Q: What does r2SCAN give for an O atom (bonded to 2 In, 1 Ga and 1 Zn; 2.79 Å from the defect) at interstitial H (charge -1; as H on metal; nearest metals Zn at 1.6 Å, Zn at 2.0 Å, Zn at 2.6 Å, Ga at 3.1 Å and Ga at 3.2 Å) in low-density amorphous InGaZnO$_{4}$ (5.53 g/cm³) (remark: not checked against measurements; a learned potential made the glass; usually not the lowest form at this charge; without the cell's charged background, about 0.2 eV higher per unit of positive charge; with the core hole its sign may differ)?
A: The O 1s binding energy shift in the initial-state approximation, relative to the O mean in the pristine film is 0.02 eV and the initial-state contribution to the O 1s binding energy shift, referenced to the same atom with no defect present is -0.49 eV.

Task: estimate the r2SCAN result for an O atom (bonded to 3 In and 1 Ga; 2.89 Å from the defect) at an O vacancy holding one H (charge -1; as H on metal; the missing O was bonded to 2 In, 1 Ga and 1 Zn; nearest metals Ga at 1.9 Å, Zn at 1.9 Å, In at 2.1 Å, In at 2.3 Å and In at 3.7 Å) in amorphous InGaZnO_x (In/Ga/Zn molar ratio 3/1/2) (remark: not checked against measurements; a learned potential made the glass; metals trap two of the electrons, and in HSE06 such forms are almost never as stable as charge +1; without the cell's charged background, about 0.2 eV higher per unit of positive charge; with the core hole its sign may differ).
Answer: O 1s binding energy shift in the initial-state approximation, relative to the O mean in the pristine film -0.05 eV and initial-state contribution to the O 1s binding energy shift, referenced to the same atom with no defect present 0.19 eV

Q: What does r2SCAN give for an O atom (of a hydroxyl; neighbours Ga at 1.91 Å (which has 5 O), Ga at 2.08 Å (5 O), In at 2.52 Å (6 O); H at 0.978 Å; 0.98 Å from the defect) at interstitial H (charge +1; as a hydroxyl; nearest metals Ga at 2.4 Å, In at 2.4 Å, Ga at 2.6 Å, Ga at 2.6 Å and In at 2.8 Å) in amorphous ternary oxide containing indium and gallium in a mole ratio of 2 to 1 (remark: not checked against measurements; a learned potential made the glass; includes a lasting rearrangement of the glass; without the cell's charged background, about 0.2 eV higher per unit of positive charge; with the core hole its sign may differ)?
A: The O 1s binding energy shift in the initial-state approximation, relative to the O mean in the pristine film is 1.08 eV and the initial-state contribution to the O 1s binding energy shift, referenced to the same atom with no defect present is 0.93 eV.